Calculated properties

- Zn₂AgPd (110) (Fm3̄m, No. 225), thickness t = 10.8 Å: TM (remark: doubtful: it includes the strain energy of another functional's geometry) surface formation energy 1.45 J/m2
- orthorhombic perovskite GaLaO₃, Ca_La defect, 1 out of 8: DFT-PBEsol (remark: doubtful: the moment doesn't fit the electron count, so bands are partly filled on this k-mesh) total spin magnetic moment of the cell 0.509 μ_B, largest atomic spin magnetic moment 0.028 μ_B
- GaAg₂Ca₄ (101̄1) (R3̄m, No. 166), thickness t = 4.4 Å: DFT-PBEsol work function Φ 2.49 eV
- PtCaP (P2₁3, No. 198): PET-OMat-S (machine-learned potential) Voigt–Reuss–Hill shear modulus 26.74 GPa, Young's modulus E in the Hill approximation 73.15 GPa, elastic tensor component C11 117.4 GPa, elastic tensor component C12 79.37 GPa, elastic tensor component C44 33.60 GPa, isotropic Poisson ratio (VRH) 0.368